Calculations on monoclinic HfLi2AgAuHg (Pm, no. 6) (1 + 1 superlattice) with DFT (r2SCAN) yield a ρ of 10.76 g/cm3, a mean nearest-neighbour distance of 2.744 angstrom, a unit cell dimension a of 7.045 angstrom, a b-axis lattice constant of 3.291 angstrom, a cell parameter along the c axis of 9.804 angstrom and an angle β between the conventional lattice vectors a and c of 108.6 deg. Calculations on MgCdGe2P4 (R3m) (2 + 2 superlattice) with DFT (r2SCAN) yield a ρ of 3.696 g/cm3, a mean nearest-neighbour distance of 2.349 angstrom, a unit cell dimension a of 3.993 angstrom, a cell parameter along the c axis of 79.23 angstrom, a mean bond length at the Mg site for 4-fold coordination of 2.478 angstrom and a mean bond length at the Cd site for 4-fold coordination of 2.500 angstrom. Calculations on monoclinic CoIr2PdSi2Ge2 (Pm, no. 6) (1 + 1 superlattice) with DFT (r2SCAN) yield a ρ of 10.81 g/cm3, a mean nearest-neighbour distance of 2.359 angstrom, a unit cell dimension a of 5.468 angstrom, a b-axis lattice constant of 3.395 angstrom, a cell parameter along the c axis of 6.217 angstrom and an angle β between the conventional lattice vectors a and c of 90.14 deg. With DFT-PBEsol, we obtain for Mn4FeCoNi2 (Pmmm) (1 + 1 superlattice) (remark: doubtful) a ρ of 9.091 g/cm3, a mean nearest-neighbour distance of 2.424 angstrom, a unit cell dimension a of 2.428 angstrom, a b-axis lattice constant of 4.857 angstrom, a cell parameter along the c axis of 6.998 angstrom and a mean bond length at the Fe site for 12-fold coordination of 2.445 angstrom. Calculations on monoclinic Sr2Ca2NiCo3 (Pm, no. 6) (2 + 2 superlattice) with DFT-PBEsol yield a ρ of 4.453 g/cm3, a mean nearest-neighbour distance of 2.551 angstrom, a unit cell dimension a of 7.987 angstrom, a b-axis lattice constant of 4.413 angstrom, a cell parameter along the c axis of 10.39 angstrom and an angle β between the conventional lattice vectors a and c of 90.11 deg. Calculations on tetragonal V2Ru4ZnSi (P4/mmm, no. 123) (1 + 1 superlattice) with DFT (r2SCAN) yield a ρ of 9.545 g/cm3, a mean nearest-neighbour distance of 2.559 angstrom, a unit cell dimension a of 4.190 angstrom, a cell parameter along the c axis of 5.943 angstrom, a mean bond length at the Si site for 8-fold coordination of 2.549 angstrom and a mean bond length at the Zn site for 8-fold coordination of 2.588 angstrom. With DFT (r2SCAN), we obtain for orthorhombic V10PtRh (Pmmm, no. 47) (1 + 1 superlattice) a ρ of 8.409 g/cm3, a mean nearest-neighbour distance of 2.557 angstrom, a unit cell dimension a of 4.200 angstrom, a b-axis lattice constant of 4.216 angstrom, a cell parameter along the c axis of 9.004 angstrom and a mean bond length at the Rh site for 8-fold coordination of 2.592 angstrom. Calculations on monoclinic Pt2SnGeO2 (Pc, no. 7) (2 + 2 superlattice) with hybrid DFT (HSE06) yield a ρ of 11.37 g/cm3, a mean nearest-neighbour distance of 2.035 angstrom, a unit cell dimension a of 11.27 angstrom, a b-axis lattice constant of 5.655 angstrom, a cell parameter along the c axis of 5.622 angstrom and an angle β between the conventional lattice vectors a and c of 90.00 deg. With DFT-PBEsol, we obtain for orthorhombic Ge2SnPbC2 (Imm2, no. 44) (1 + 1 superlattice) (remark: doubtful: the cells may differ in a second way, such as a distortion that only some of them made, so their differences needn't come from the stated change) a ρ of 6.834 g/cm3, a mean nearest-neighbour distance of 2.084 angstrom, a unit cell dimension a of 3.294 angstrom, a b-axis lattice constant of 3.471 angstrom, a cell parameter along the c axis of 21.05 angstrom and a mean bond length at the Sn site for 2-fold coordination of 2.124 angstrom. Calculations on tetragonal HfZrTi2Ge2 (P4mm, no. 99) (1 + 1 superlattice) with DFT (r2SCAN) yield a ρ of 7.907 g/cm3, a mean nearest-neighbour distance of 2.731 angstrom, a unit cell dimension a of 3.811 angstrom, a cell parameter along the c axis of 7.384 angstrom, a mean bond length at the Hf site for 5-fold coordination of 2.794 angstrom and a mean bond length at the Zr site for 5-fold coordination of 2.794 angstrom. With DFT (r2SCAN), we obtain for A15 V3Sn (Pm-3n, no. 223) a ρ of 7.505 g/cm3, a mean nearest-neighbour distance of 2.540 angstrom, a unit cell dimension a of 4.935 angstrom and a mean bond length at the V site for 14-fold coordination of 2.867 angstrom. Measurements on V3Sn (Pm-3n) find a = 4.96 Å (beta-W type, polycrystal, X-ray diffraction). Calculations on monoclinic Ti2TaNbBi2 (P21/m, no. 11) (2 + 2 superlattice) with DFT (r2SCAN) yield a ρ of 11.06 g/cm3, a mean nearest-neighbour distance of 2.899 angstrom, a unit cell dimension a of 7.219 angstrom, a b-axis lattice constant of 3.611 angstrom, a cell parameter along the c axis of 9.072 angstrom and an angle β between the conventional lattice vectors a and c of 90.01 deg.